First-principles data

crystal  space group  case  theory  substitution energy [eV]
VRh3  Pm-3m  Sb substituting for Rh, 1 in 24  r²SCAN  0.22
ZrSn3Se8  P-1  S substituting for Se (site 1 of 4), 1 in 16  rVV10  -0.35